First-principles data

1. GeSi3C3Sn (space group P3m1, No. 156), +0.75% biaxial strain in the (10-10) plane: GGA-PBEsol volume 14 Å³ per atom
2. GaAlAs2 (space group P1): GGA-PBEsol volume 23 Å³ per atom
3. ordered Ga0.5Al0.5Sb0.25As0.75 (space group R3m, No. 160), +1.5% biaxial strain in the (11-20) plane: GGA-PBEsol volume 25 Å³ per atom
4. ordered Zn0.5Cd0.5O (space group P4/mmm, No. 123): r²SCAN volume 12 Å³ per atom